a dangling bond on an As atom back-bonded to one As, one Ga and one In, near the interface between Al₂O₃ and In₀.₅Ga₀.₅As(001) terminated by As (1.4 Å into the In0.5Ga0.5As from interface 2, the lower As-terminated (001) face of In0.5Ga0.5As against Al2O3, total charge 0, reaction: among the atoms of As-Cl + H2O, a step that breaks As-Cl, Al-O, Al-O and O-H and forms As-O, O-H, O-Al, Al-Cl and Al-O) was studied in r²SCAN+rVV10 (remark: one path at one site in one model; an end point may not be fully relaxed; not checked against measurements), where its energy of the final state relative to the neutral passivated site alone and H2O in the gas equals 0.45 eV.
H interstitial near the amorphous La₂O₃/amorphous SiO₂ interface (within amorphous La₂O₃, 5.3 Å off interface 2, attached to 1 O in charge state q = +1, to 3 La in charge state q = -1) was studied in HISS (remark: one site in one model; not converged with the cell's size; the same calculation in HSE06 missed its lab check), where its transition level above valence band of amorphous La2O3 (+1/-1) equals 3.78 eV.
Within BEEF-vdW on rev-vdW-DF2 geometries, an ordered monolayer of the thiol C6HF5S (R-SH → RS* + ½ H2, R = pentafluorophenyl) on bare RuAl(110) (2.66 molecules per nm², 1 per cell) (remark: not checked against measurements; r2SCAN+rVV10's magnetism here may be an artefact) is found to have a work function of the uncoated surface of 4.91 eV.
the reaction cyclo[CCHCHCHCH]* → cyclo[CCCHCHCH]* + H* on Al-terminated Ni₂Al₃(101̄1) was studied in optB88-vdW//rev-vdW-DF2 (remark: not checked against measurements), where its reaction energy (each species adsorbed separately) equals -0.41 eV.
A W_C center in 4H-carborundum (space group P6₃mc) (4H, hexagonal C site, q=+3, 1 unpaired e⁻, W in a vacancy–interstitial-like position, 1·10²⁰ defects per cm³, free-carrier scattering neglected, 300 K, single-mode RTA) was studied in r²SCAN + T-matrix and Boltzmann transport (remark: this method missed its lab check on dopants that give free carriers; the defect's scattering is probably a little low; leaves out scattering by the defect's spin or reorientation), where its phonon frequency (below which 50% of the heat is carried) equals 2.1 THz and its phonon mean free path (below which 50% of the heat is carried) equals 700 nm.
a single C adatom on bare NiSi(010), in the setting Pnma, whose b is the shortest axis was studied in transition-state theory on RPBE with r²SCAN+rVV10's prefactor (remark: the same calculation in r2SCAN+rVV10 missed its lab check on barriers; probably depends on the cell's size; the thin slab distorts; the surface is metastable, as it has a lower form), where its rate per path of hopping in the easiest direction (25 °C) equals 0.10 s⁻¹, its rate per path of hopping in the easiest direction (100 °C) equals 72 s⁻¹, its rate per path of hopping in the easiest direction (250 °C) equals 130000 s⁻¹ and its rate per path of hopping in the easiest direction (400 °C) equals 8.9e+06 s⁻¹.
An O atom (neighbours Ga at 1.86 Å (which has 4 O), Ga at 1.92 Å (5 O), In at 2.12 Å (5 O); 3.59 Å from the defect) at an O vacancy (charge 0; the missing O was bonded to 1 In and 2 Ga; nearest metals Ga at 1.5 Å, In at 1.8 Å, Ga at 2.3 Å, Ga at 3.2 Å and Ga at 3.4 Å) in a-InGaO (In:Ga = 1:5) (broadened by 1 eV, energy scale aligned to the experimental peak of ZnO) was studied in r²SCAN with half a core hole (remark: not checked against measurements; a learned potential made the glass), where its peak cross-section of the O K-edge absorption (1st of 2 peaks) equals 1.02 Mb and its peak cross-section of the O K-edge absorption (2nd of 2 peaks) equals 1.30 Mb.
Hf₀.₅Zr₀.₅O₂ (Pca2₁) ((101) film, biaxial strain ε = +1%, one Hf₁₆Zr₁₆O₆₄ quasirandom cell, lowest-lying unconstrained +P to −P path found, 32 f.u.) was studied in HSE06 on r²SCAN+rVV10 geometries (remark: not checked against measurements; its saddle is one of uniform reversal), where its switching barrier equals 54.5 meV per formula unit.
Within PBEsol ΔSCF on r²SCAN+rVV10 geometries, a C atom (bonded to 2 H, O and C; one of 3 alike) of intact adsorbed (3-aminopropyl)triethoxysilane on dehydrated amorphous SiO₂ surface exposing strained silicon atoms and bearing 1.4 free OH groups per square nanometer (at a coverage of 0.69/nm²) (remark: its lab check passed, but had no case like this; one small patch, and a learned potential made the glass; the surface is metastable, as it has a lower form) is found to have a core-level C 1s binding energy (from the vacuum level of the adsorbate-free surface, calibrated to one measured line) of 292.56 eV.
The Hᵢ-Zr_Hf complex in polar orthorhombic hafnium dioxide (space group Pca2₁) (charge +1, C1 symmetry, local vibrational mode: the 3rd highest of 3, a bend or wag of H across its bond to O) was studied in PBEsol at r²SCAN's lattice (remark: may lie within the host's longitudinal optical band), where its harmonic wavenumber equals 808 cm-1.
Within RPBE, Cu replacing Co at the coincidence-site interface joining the (001) face of B20 CoSi to the Ta-terminated (0001) face of WC-structured TaN (1.54 nm² of interface per solute atom, surface cell ratio 8:21, relative rotation 0°, residual TaN strain -0.5% / -1.5%) (remark: the same calculation in r2SCAN missed its lab check; an idealized interface, with no sites tried inside the TaN; the interface was relaxed in a higher electronic state; the host has moments that may be an artifact; the conductor would break within itself first) is found to have a Rice-Wang change in the work of separation per solute atom (negative if embrittling) (solute on the CoSi fracture surface) of -0.45 eV.
Within PBE0-D3(BJ)//ωB97X-D3(BJ), the gas-phase conversion of Ta(NH₂)₃I₂ to Ta(NH₂)₄I via protonolysis by NH₃ with release of HI (remark: the same calculation in ωB97M-V missed its lab check on activation energies; the saddle lies below the separated products) is found to have an activation enthalpy at 298 K (from separated reactants, singlet path) of 21.2 kJ/mol.
Within ωB97M-V//ωB97X-D3(BJ), the gas-phase dissociation TeCl(NEt2)⁺ → TeCl⁺ + NEt2 (remark: not checked against measurements; the ion is at best metastable) is found to have a dissociation energy at 0 K of 3.13 eV.
Within r2SCAN, a C_La center in hexagonal lanthanum(III) oxide (space group P3̄m1) (total spin moment of 1 μB in the -4 charge state and 0 μB in the -5 charge state) (remark: the same atoms are lower as another defect; an unsure charge correction; the host also self-traps holes; such barriers missed their lab check, and real ones can be far lower) is found to have a Marcus capture barrier (hole capture at charge -5) of 2.04 eV.
Ni on Al's site in α-Al2O3 (space group R-3c) (charge 0, spin 1/2, about C1 symmetry, nucleus: O with 3 Al at 1.84 to 1.94 Å and 1 Ni at 1.94 Å, 1.94 Å from the atom with the most spin) was studied in HSE06 (remark: the sign means little, as η is near 1), where its quadrupole coupling eQVzz/h of ¹⁷O equals -3.29 MHz and its field-gradient asymmetry η equals 0.99.
Within r²SCAN+rVV10, a restructured amorphous Si₃N₄ surface bearing NH₂ and NH following uptake of 5.2 HF per nm² (A = 1.16 nm² per surface cell) (remark: a rebuilt layer, which a real surface needn't reach; one patch of a glass that a learned potential made; the starting surface has a lower form) is found to have a mean Bader charge before the modification (surface N bonded to 1 H of the added atoms) of -1.97 e and a mean Bader charge after the modification (surface N bonded to 1 H of the added atoms) of -1.57 e.
Within HSE06 ΔSCF, a Zn atom (bonded to 4 O at 1.91 to 2.05 Å; 1.7 Å from the defect's centre; 5.2 Å into the amorphous In3GaZn2O8 from the interface) at an O vacancy (charge +2; 5.2 Å into the amorphous In3GaZn2O8 from the interface) in a stack of amorphous In₃GaZn₂O₈ capped with amorphous Al₂O₃ (remark: atoms' shifts narrowly missed their lab check; one small model of the interface; includes a wider rearrangement of the stack) is found to have a core-level Zn 2p binding-energy shift (relative to the same atom without the defect) of 0.62 eV.
an O vacancy near the interface in Hf₀.₅Zr₀.₅O₂/SiO₂/Si(001) (at 0.1 Å from interface 2 into a-Hf₀.₅Zr₀.₅O₂ (first SiO₂/a-Hf₀.₅Zr₀.₅O₂ interface)) was studied in HSE06 (remark: one site in one model; shallow levels aren't counted; the defect moves or rebonds away from this site; includes a wider rearrangement of the stack; a lower structure may be missing), where its stable charge across the gap of Si equals 2 e.
Within rev-vdW-DF2, dissociation of cyclic CH(SiI)CHCHCHCH* into (Cp)* + SiI* on Co/Si-terminated CoSi₂(110) (remark: not checked against measurements) is found to have a reaction energy (each species adsorbed separately) of -0.39 eV.
Within DD-PBE0 on HSE06 geometries, the S_O-Mg_Ga complex in monoclinic gallia (charge 0, spin 1/2, on the O site with 3 Ga at a mean 1.91 Å and the Ga site with 6 O at a mean 2.00 Å, about C1 symmetry, nucleus: Ga with 5 O at 1.93 to 2.08 Å and 1 S at 2.33 Å, 2.33 Å from the atom with the most spin) (remark: this charge is never the stable one) is found to have a quadrupole coupling eQVzz/h of ⁶⁹Ga of -5.62 MHz and a net spin on the atom (in its Voronoi cell) of -0.002 electrons.
Within RPBE//rev-vdW-DF2, the reaction Ni(CH2CHCH2)(Cp)* → Ni(cyclo[CCHCHCHCH])(CH2CHCH2)* + H* on Ni-terminated δ-Ni2Si(100) (axes b < a < c) precovered with 5.7 CH3 per nm² (lateral cell area: 1.05 nm²) (remark: the layer rearranges into a higher form than its reference, and a lower one may exist; the barrier may be too low, as DFT didn't follow the whole path; the reactant is unbound in this method, so this means little) is found to have an activation barrier from the adsorbed reactant of 0.85 eV.
Within PBEsol ΔSCF on HSE06 geometries, a Ga atom (bonded to 5 O at 1.83 to 2.17 Å; 3.6 Å from the defect's centre; 0.2 Å into the β-Ga2O3 from the interface) at interstitial H (charge +1; 0.5 Å into the amorphous Al2O3 from the interface) in a stack of a-Al₂O₃/β-Ga₂O₃(2̄01) (remark: atoms' shifts narrowly missed their lab check; one small model of the interface; the glass has partly ordered) is found to have a core-level Ga 2p binding-energy shift (relative to the same atom without the defect) of 0.30 eV, an initial-state part of the Ga 2p shift (relative to the same atom without the defect) of 0.31 eV and a final-state (screening) part of the Ga 2p shift (relative to the same atom without the defect) of -0.01 eV.
Within HSE06, the V_O-Ga_Hf complex in hafnium zirconate (HfZrO₄) (space group Pc) (polar orthorhombic phase, Hf and Zr in alternate (001) planes, charge +2, spin 1/2, on the O site with 2 Hf and 1 Zr at a mean 2.11 Å, about C1 symmetry, nucleus: O with 1 Ga at 1.93 Å and 2 Zr at 2.12 to 2.25 Å, 2.64 Å from the atom with the most spin) is found to have a net p spin on the atom (in its PAW sphere) of 0.035 electrons.
Within r²SCAN+rVV10, a surface Pd atom (bonded to H and 9 Pd; 0.1 Å above the adsorbate-free surface's top heavy atom; one of 2 alike) beside reacted SiH2I2 (split into SiH (on Pd), H (on Pd) and 2 × I (on Pd)) on clean (111) surface of palladium (at a coverage of 0.95/nm²) (remark: other products may be lower) is found to have a bond length Pd-H of 1.77 Å, a shortest bond length Pd-Pd of 2.72 Å and a longest bond length Pd-Pd of 2.79 Å.